{"compound": "Zr2Zn3Sn", "space_group": "Fmmm", "method": "r2SCAN", "CIELAB lightness L*": 74, "a* (CIELAB colour)": 3, "CIE 1976 b* coordinate": 4, "C*ab": 5}
{"compound": "Sr3Ca4Sn3N2", "space_group": "Cmmm", "method": "r2SCAN", "mean Bader atomic volume of strontium [Å³]": 20.1, "mean Bader atomic volume of calcium [Å³]": 15.5, "mean Bader atomic volume of tin [Å³]": 50.0, "mean Bader atomic volume of nitrogen [Å³]": 20.7}
{"compound": "Mg3InSn", "space_group": "P21/m", "method": "r2SCAN", "electronic DOS at the Fermi energy [per eV per atom]": 0.37}
{"compound": "NpY3Rb3Se8", "space_group": "R-3m, rhombohedral", "method": "HSE06", "calculated band gap [eV]": 2.4}